Computed values

Q: What does optB88-vdW//rev-vdW-DF2 give for the reaction Ru(cymene)(tmm)* → Ru(cyclo[C(C(CH3)2)CHCHC(CH3)CHCH])(tmm)* + H* on Ru(0001) precovered with 7.5 NH per nm² (1.59 nm² cell, cymene: p-cymene, tmm: trimethylenemethane) (remark: the same calculation in rev-vdW-DF2 missed its lab check on clean surfaces' barriers; the layer has a lower arrangement that the search missed)?
A: The activation barrier from the adsorbed reactant is 1.23 eV.

Task: estimate the rev-vdW-DF2 result for the reaction Rh(EtCp)(CO)2* → Rh(EtCp)(CO)* + CO* on Rh(111) precovered with 5.7 NH per nm² (1.57 nm² cell) (remark: this method missed its lab check on clean surfaces' barriers).
Answer: activation barrier from the adsorbed reactant 0.19 eV, energy of the transition state relative to the gas-phase reactant -2.27 eV and energy of the transition state less that on the clean surface, both relative to the gas 1.06 eV

Task: estimate the RPBE//rev-vdW-DF2 result for the reaction Al(acac)I* → AlI* + acac* on Al-terminated NiAl(100) (acac: acetylacetonate).
Answer: activation barrier from the adsorbed reactant 0.67 eV

Q: What does optB88-vdW//rev-vdW-DF2 give for the reaction N2H4* → NH2NH* + H* on Mo(110) precovered with 6.2 I per nm² (1.12 nm² cell) (remark: the same calculation in rev-vdW-DF2 missed its lab check on clean surfaces' barriers)?
A: The activation barrier from the adsorbed reactant is 0.84 eV, the reverse activation barrier from the separately adsorbed products is 1.79 eV and the energy of the transition state less that on the clean surface, both relative to the gas is 0.77 eV.

Q: What does optB88-vdW//rev-vdW-DF2 give for the reaction Ir(MeCp)(cod)* → Ir(cyclo[CCH2CH2CHCHCH2CH2CH])(MeCp)* + H* on Ir(211) precovered with 5.5 H per nm² (1.82 nm² cell, cod: 1,5-cyclooctadiene) (remark: the same calculation in rev-vdW-DF2 missed its lab check on clean surfaces' barriers; an adsorbate's ring lies on the surface, and has nearly left its metal; the barrier may be far too high, as the path may not begin at the reactant's lowest pose)?
A: The activation barrier from the adsorbed reactant is 0.87 eV.

Task: estimate the r2SCAN+rVV10//rev-vdW-DF2 result for dissociation of adsorbed cyclo[CH2CH2CH2CH2CH2CH] into cyclo[CH2CH2CH2CH2CHCH]* and H* on Al/Ru-terminated RuAl(110) (remark: the same calculation in rev-vdW-DF2 missed its lab check; the slab's lower magnetic state isn't used).
Answer: activation barrier from the adsorbed reactant 0.08 eV